Computed values

## Zn0.375Cd0.625Se/Zn0.375Cd0.1875Mg0.4375S0.375Se0.625 heterojunction, pseudomorphic on InP(001)
HSE06 + spin-orbit coupling results
conduction band step from Zn0.375Cd0.625Se to Zn0.375Cd0.1875Mg0.4375S0.375Se0.625: 0.611 eV
valence band step from Zn0.375Cd0.1875Mg0.4375S0.375Se0.625 to Zn0.375Cd0.625Se: 0.447 eV
calculated bandgap of Zn0.375Cd0.625Se: 1.62 eV
calculated bandgap of Zn0.375Cd0.1875Mg0.4375S0.375Se0.625: 2.68 eV

## In0.3125Al0.6875As/GaAs heterojunction, pseudomorphic on GaAs(001)
HSE06 + spin-orbit coupling results
conduction band step from In0.3125Al0.6875As to GaAs: -0.205 eV
valence band step from GaAs to In0.3125Al0.6875As: -0.245 eV
calculated bandgap of In0.3125Al0.6875As: 1.75 eV
calculated bandgap of GaAs: 1.30 eV

## CdTe/Hg0.6875Cd0.3125Te on CdTe(001)
HSE06 + spin-orbit coupling results
conduction band step from CdTe to Hg0.6875Cd0.3125Te: -0.823 eV
valence band step from Hg0.6875Cd0.3125Te to CdTe: -0.338 eV
calculated bandgap of CdTe: 1.27 eV
calculated bandgap of Hg0.6875Cd0.3125Te: 0.105 eV

## In0.3125Ga0.6875P/In0.3125Al0.6875As0.5P0.5 heterojunction, pseudomorphic on GaAs(001)
HSE06 + spin-orbit coupling results
conduction band step from In0.3125Ga0.6875P to In0.3125Al0.6875As0.5P0.5: -0.0754 eV
valence band step from In0.3125Al0.6875As0.5P0.5 to In0.3125Ga0.6875P: 0.0979 eV
calculated bandgap of In0.3125Ga0.6875P: 1.96 eV
calculated bandgap of In0.3125Al0.6875As0.5P0.5: 1.98 eV

## In0.375Ga0.625As/In0.375Ga0.625P on GaAs(110)
HSE06 + spin-orbit coupling results
conduction band step from In0.375Ga0.625As to In0.375Ga0.625P: 0.437 eV
valence band step from In0.375Ga0.625P to In0.375Ga0.625As: 0.627 eV
calculated bandgap of In0.375Ga0.625As: 0.871 eV
calculated bandgap of In0.375Ga0.625P: 1.93 eV

## Al0.9375Ga0.0625As0.0625P0.9375/GaAs0.1875P0.8125 heterojunction, pseudomorphic on GaAs(001)
HSE06 + spin-orbit coupling results
conduction band step from Al0.9375Ga0.0625As0.0625P0.9375 to GaAs0.1875P0.8125: 0.379 eV
valence band step from GaAs0.1875P0.8125 to Al0.9375Ga0.0625As0.0625P0.9375: -0.613 eV
calculated bandgap of Al0.9375Ga0.0625As0.0625P0.9375: 1.87 eV
calculated bandgap of GaAs0.1875P0.8125: 1.63 eV

## In0.5Ga0.5Sb/In0.125Al0.625Ga0.25Sb heterojunction, pseudomorphic on In0.25Al0.75Sb(001)
HSE06 + spin-orbit coupling results
conduction band step from In0.5Ga0.5Sb to In0.125Al0.625Ga0.25Sb: 0.636 eV
valence band step from In0.125Al0.625Ga0.25Sb to In0.5Ga0.5Sb: 0.293 eV
calculated bandgap of In0.5Ga0.5Sb: 0.271 eV
calculated bandgap of In0.125Al0.625Ga0.25Sb: 1.20 eV

## Ge/Si0.3125Ge0.6875 heterojunction, pseudomorphic on Si0.125Ge0.875(001)
HSE06 + spin-orbit coupling results
conduction band step from Ge to Si0.3125Ge0.6875: -0.127 eV
valence band step from Si0.3125Ge0.6875 to Ge: 0.248 eV
calculated bandgap of Ge: 0.707 eV
calculated bandgap of Si0.3125Ge0.6875: 0.827 eV

## In0.8125Ga0.1875As0.0625P0.9375/In0.6875Al0.3125As0.5P0.5 heterojunction, pseudomorphic on InP(001)
HSE06 + spin-orbit coupling results
conduction band step from In0.8125Ga0.1875As0.0625P0.9375 to In0.6875Al0.3125As0.5P0.5: 0.164 eV
valence band step from In0.6875Al0.3125As0.5P0.5 to In0.8125Ga0.1875As0.0625P0.9375: -0.0277 eV
calculated bandgap of In0.8125Ga0.1875As0.0625P0.9375: 1.32 eV
calculated bandgap of In0.6875Al0.3125As0.5P0.5: 1.45 eV

## LaGaO3/AgTaO3 heterojunction, pseudomorphic on SrTiO3(001)
a dielectric-dependent hybrid + spin-orbit coupling results
remark: this method failed a lab check: barrier for electrons
conduction band step from LaGaO3 to AgTaO3: -1.82 eV

## Zn0.9375Cd0.0625Se/Zn0.375Cd0.625S on GaAs(001)
HSE06 + spin-orbit coupling results
conduction band step from Zn0.9375Cd0.0625Se to Zn0.375Cd0.625S: -0.441 eV
valence band step from Zn0.375Cd0.625S to Zn0.9375Cd0.0625Se: 0.641 eV
calculated bandgap of Zn0.9375Cd0.0625Se: 2.23 eV
calculated bandgap of Zn0.375Cd0.625S: 2.43 eV

## In0.1875Al0.0625Ga0.75As/In0.125Al0.6875Ga0.1875As0.75Sb0.25 heterojunction, pseudomorphic on GaAs(001)
HSE06 + spin-orbit coupling results
conduction band step from In0.1875Al0.0625Ga0.75As to In0.125Al0.6875Ga0.1875As0.75Sb0.25: 0.327 eV
valence band step from In0.125Al0.6875Ga0.1875As0.75Sb0.25 to In0.1875Al0.0625Ga0.75As: -0.111 eV
calculated bandgap of In0.1875Al0.0625Ga0.75As: 1.12 eV
calculated bandgap of In0.125Al0.6875Ga0.1875As0.75Sb0.25: 1.34 eV

## Si0.59375Ge0.40625/Si0.40625Ge0.59375 on Si0.635Ge0.365(001)
HSE06 + spin-orbit coupling results
conduction band step from Si0.59375Ge0.40625 to Si0.40625Ge0.59375: 0.0937 eV
valence band step from Si0.40625Ge0.59375 to Si0.59375Ge0.40625: -0.191 eV
calculated bandgap of Si0.59375Ge0.40625: 0.986 eV
calculated bandgap of Si0.40625Ge0.59375: 0.889 eV

## LaScO3/BaTiO3 heterojunction, pseudomorphic on CaSnO3(001)
a dielectric-dependent hybrid + spin-orbit coupling results
remark: this method failed a lab check: barrier for electrons
conduction band step from LaScO3 to BaTiO3: -2.81 eV

## In0.625Al0.375Sb/In0.5Al0.25Ga0.25As0.125Sb0.875 heterojunction, pseudomorphic on In0.5Al0.5Sb(001)
HSE06 + spin-orbit coupling results
conduction band step from In0.625Al0.375Sb to In0.5Al0.25Ga0.25As0.125Sb0.875: -0.311 eV
valence band step from In0.5Al0.25Ga0.25As0.125Sb0.875 to In0.625Al0.375Sb: -0.0272 eV
calculated bandgap of In0.625Al0.375Sb: 0.776 eV
calculated bandgap of In0.5Al0.25Ga0.25As0.125Sb0.875: 0.438 eV

## AlSb/InAs on In0.97Ga0.03As(110)
HSE06 + spin-orbit coupling results
conduction band step from AlSb to InAs: -1.29 eV
valence band step from InAs to AlSb: 0.283 eV
calculated bandgap of AlSb: 1.32 eV
calculated bandgap of InAs: 0.307 eV
measured: the interface of AlSb with InAs: conduction band offset 1.35 eV (AlSb's edge is the higher, InAs Gamma minimum to AlSb X minima), valence band offset 0.13 eV (in size)

## Al0.875Ga0.125As0.875P0.125/GaAs0.75P0.25 heterojunction, pseudomorphic on GaAs(001)
HSE06 + spin-orbit coupling results
conduction band step from Al0.875Ga0.125As0.875P0.125 to GaAs0.75P0.25: 0.0287 eV
valence band step from GaAs0.75P0.25 to Al0.875Ga0.125As0.875P0.125: -0.486 eV
calculated bandgap of Al0.875Ga0.125As0.875P0.125: 1.96 eV
calculated bandgap of GaAs0.75P0.25: 1.51 eV

## GaAs0.0625P0.9375/AlAs0.1875P0.8125 heterojunction, pseudomorphic on GaAs0.5625P0.4375(110)
HSE06 + spin-orbit coupling results
conduction band step from GaAs0.0625P0.9375 to AlAs0.1875P0.8125: -0.498 eV
valence band step from AlAs0.1875P0.8125 to GaAs0.0625P0.9375: 0.540 eV
calculated bandgap of GaAs0.0625P0.9375: 2.06 eV
calculated bandgap of AlAs0.1875P0.8125: 2.10 eV

## Si/Si0.15625Ge0.84375 on Si0.6875Ge0.3125(001)
HSE06 + spin-orbit coupling results
conduction band step from Si to Si0.15625Ge0.84375: 0.510 eV
valence band step from Si0.15625Ge0.84375 to Si: -0.724 eV
calculated bandgap of Si: 0.918 eV
calculated bandgap of Si0.15625Ge0.84375: 0.704 eV

## In0.5Ga0.5P/In0.25Al0.75As0.25P0.75 heterojunction, pseudomorphic on In0.25Al0.75As0.25P0.75(001)
HSE06 + spin-orbit coupling results
conduction band step from In0.5Ga0.5P to In0.25Al0.75As0.25P0.75: -0.173 eV
valence band step from In0.25Al0.75As0.25P0.75 to In0.5Ga0.5P: 0.263 eV
calculated bandgap of In0.5Ga0.5P: 1.96 eV
calculated bandgap of In0.25Al0.75As0.25P0.75: 2.05 eV

## Ge0.875Sn0.125/Si0.5Ge0.5 heterojunction, pseudomorphic on Ge0.9Sn0.1(001)
HSE06 + spin-orbit coupling results
conduction band step from Ge0.875Sn0.125 to Si0.5Ge0.5: -0.195 eV
valence band step from Si0.5Ge0.5 to Ge0.875Sn0.125: 0.312 eV
calculated bandgap of Ge0.875Sn0.125: 0.280 eV
calculated bandgap of Si0.5Ge0.5: 0.397 eV

## Al0.1875Ga0.8125N/In0.1875Al0.625Ga0.1875N on Al0.1875Ga0.8125N(0001)
HSE06 + spin-orbit coupling results
conduction band step from Al0.1875Ga0.8125N to In0.1875Al0.625Ga0.1875N: -0.0513 eV
calculated bandgap of Al0.1875Ga0.8125N: 3.60 eV
calculated bandgap of In0.1875Al0.625Ga0.1875N: 3.68 eV

## ZnS0.875Te0.125/ZnS0.625Se0.375 on Zn0.9375Cd0.0625S(001)
HSE06 + spin-orbit coupling results
conduction band step from ZnS0.875Te0.125 to ZnS0.625Se0.375: 0.00834 eV
valence band step from ZnS0.625Se0.375 to ZnS0.875Te0.125: 0.225 eV
calculated bandgap of ZnS0.875Te0.125: 2.63 eV
calculated bandgap of ZnS0.625Se0.375: 2.87 eV

## In0.3125Al0.6875P/AlP heterojunction, pseudomorphic on AlP(001)
HSE06 + spin-orbit coupling results
conduction band step from In0.3125Al0.6875P to AlP: -0.116 eV
valence band step from AlP to In0.3125Al0.6875P: 0.335 eV
calculated bandgap of In0.3125Al0.6875P: 2.03 eV
calculated bandgap of AlP: 2.25 eV

## Al0.4375Ga0.5625As/MgS0.5625Se0.4375 heterojunction, pseudomorphic on Al0.6875Ga0.3125As(110)
HSE06 + spin-orbit coupling results
remark: this method failed a lab check: barrier for electrons
conduction band step from Al0.4375Ga0.5625As to MgS0.5625Se0.4375: -0.0909 eV

## Si0.0625Ge0.9375/Si0.4375Ge0.5Sn0.0625 heterojunction, pseudomorphic on Si0.21875Ge0.78125(001)
HSE06 + spin-orbit coupling results
conduction band step from Si0.0625Ge0.9375 to Si0.4375Ge0.5Sn0.0625: -0.142 eV
valence band step from Si0.4375Ge0.5Sn0.0625 to Si0.0625Ge0.9375: 0.235 eV
calculated bandgap of Si0.0625Ge0.9375: 0.778 eV
calculated bandgap of Si0.4375Ge0.5Sn0.0625: 0.871 eV

## MgS/Zn0.3125Cd0.6875S0.9375Se0.0625 heterojunction, pseudomorphic on GaAs(001)
HSE06 + spin-orbit coupling results
conduction band step from MgS to Zn0.3125Cd0.6875S0.9375Se0.0625: -1.21 eV
valence band step from Zn0.3125Cd0.6875S0.9375Se0.0625 to MgS: -1.07 eV
calculated bandgap of MgS: 4.53 eV
calculated bandgap of Zn0.3125Cd0.6875S0.9375Se0.0625: 2.26 eV

## SrHfO3/YScO3 heterojunction, pseudomorphic on KTaO3(001)
a dielectric-dependent hybrid + spin-orbit coupling results
remark: this method failed a lab check: barrier for electrons
conduction band step from SrHfO3 to YScO3: 0.792 eV

## In0.5Ga0.5As/In0.875Ga0.125As heterojunction, pseudomorphic on InP(001)
HSE06 + spin-orbit coupling results
conduction band step from In0.5Ga0.5As to In0.875Ga0.125As: -0.175 eV
valence band step from In0.875Ga0.125As to In0.5Ga0.5As: -0.107 eV
calculated bandgap of In0.5Ga0.5As: 0.652 eV
calculated bandgap of In0.875Ga0.125As: 0.369 eV

## In0.1875Al0.5625Ga0.25N/Al0.1875Ga0.8125N heterojunction, pseudomorphic on GaN(10−10)
HSE06 + spin-orbit coupling results
conduction band step from In0.1875Al0.5625Ga0.25N to Al0.1875Ga0.8125N: 0.109 eV
calculated bandgap of In0.1875Al0.5625Ga0.25N: 3.48 eV
calculated bandgap of Al0.1875Ga0.8125N: 3.50 eV

## GaAs0.875P0.125/AlAs0.6875P0.3125 heterojunction, pseudomorphic on AlAs0.6875P0.3125(001)
HSE06 + spin-orbit coupling results
conduction band step from GaAs0.875P0.125 to AlAs0.6875P0.3125: -0.175 eV
valence band step from AlAs0.6875P0.3125 to GaAs0.875P0.125: 0.696 eV
calculated bandgap of GaAs0.875P0.125: 1.49 eV
calculated bandgap of AlAs0.6875P0.3125: 2.01 eV

## In0.125Ga0.875As/In0.3125Al0.4375Ga0.25As0.75P0.25 heterojunction, pseudomorphic on GaAs(001)
HSE06 + spin-orbit coupling results
conduction band step from In0.125Ga0.875As to In0.3125Al0.4375Ga0.25As0.75P0.25: 0.402 eV
valence band step from In0.3125Al0.4375Ga0.25As0.75P0.25 to In0.125Ga0.875As: 0.316 eV
calculated bandgap of In0.125Ga0.875As: 1.09 eV
calculated bandgap of In0.3125Al0.4375Ga0.25As0.75P0.25: 1.81 eV